Computed values

DFT-r2SCAN gives rhombohedral CuCrC₂O₆ [R-3] a maximum site-projected spin moment of 3.010 Bohr magnetons.

DFT-PBE predicts that rhombohedral dysprosium orthoaluminate [R-3c] has a maximum site-projected spin moment of 4.825 Bohr magnetons. Measurements on DyAlO3 (orthorhombic perovskite, Pnma) find an ordered moment of 9.2 μB (for Dy).

DFT-r2SCAN gives monoclinic Tl₄CoO₃ [C2/c] a maximum site-projected spin moment of 2.500 Bohr magnetons.

HSEsol predicts that tetragonal PbFeO₂ [P4/mmm] has a maximum site-projected spin moment of 3.472 Bohr magnetons.

HSEsol predicts that cubic PbRuO₃ [Pm-3m] has a maximum site-projected spin moment of 1.087 Bohr magnetons.

PBE+D3(BJ) gives rhombohedral NiBrI [R3m] (+3% (0001) biaxial strain) a maximum site-projected spin moment of 1.269 Bohr magnetons, a strain energy of 12.88 meV per atom and a mean in-plane normal stress in the tension-positive convention of 2.641 GPa.

PBE+U predicts that monoclinic CuNi₂P₂O₈ [P2₁/c] has a maximum site-projected spin moment of 1.800 Bohr magnetons.

DFT-PBE gives V4Au2Sn2Si5 [C2/m] a maximum site-projected spin moment of 0.050 Bohr magnetons.

PBE+U gives hexagonal Gd₃Pd₆Ni₂Ga [P6₃/mmc] a maximum site-projected spin moment of 6.950 Bohr magnetons.

DFT-r2SCAN gives monoclinic Sr₄LaMn₅O₁₃ [Pm] a maximum site-projected spin moment of 3.720 Bohr magnetons.

WC predicts that SbFeO3 [R3c] (remark: not the ground state) has a maximum site-projected spin moment of 3.559 Bohr magnetons.

PBE+U gives LiMn3O4 [C2/m] a maximum site-projected spin moment of 4.560 Bohr magnetons.

DFT-PBE gives tetragonal Mn₅B₂Si [I4/mcm] a maximum site-projected spin moment of 1.710 Bohr magnetons.

DFT-r2SCAN gives rhombohedral Y₃Mn₂Sb₃O₁₄ [R-3m] a maximum site-projected spin moment of 4.570 Bohr magnetons.

PBE+U gives MgCoTi2O6 [R3] (on the lattice of MgMnTi2O6) a maximum site-projected spin moment of 2.672 Bohr magnetons.

DFT-PBE predicts that orthorhombic CdMnTe₂ [Pmmm] has a maximum site-projected spin moment of 4.106 Bohr magnetons.